1. Ir (Fm-3m), Ru solute atom at the (111) surface, substitutional Ru in the topmost Ir layer at the base of a close-packed step (type B, triangular microfacet), Ru–Ru spacing 8.1 Å along the step, unreconstructed vicinal (332) with 12.5 Å terraces: r2SCAN+rVV10 on rescaled PBEsol geometries (remark: relaxed with another moment than this method's; a lower electronic state may be missing) magnetic moment of Ru 0.0 μB